First-principles data

| Compound | Symmetry | Case | Theory | Remark | Calculated largest spacing between adjacent energy levels near the Fermi level [eV] |
|---|---|---|---|---|---|
| CaCuW2O8 | P-1 | neutral H interstitial, 36-atom cell | vdW-DF-C09 | doubtful: the run may have ended in a false, metastable or unconverged electronic or spin state | 1.603 |